Crystal & Space group & Functional & Bulk modulus [GPa] & expt. \\
\hline
HfO2 & P42/nmc & vdW-DF-cx & 220 & HfO2 (PbCl2 type, Pnma): bulk modulus = 340 GPa \\
Ag2InSb & P4/mmm & PET-OMat-S (machine-learned potential) & 58 & - \\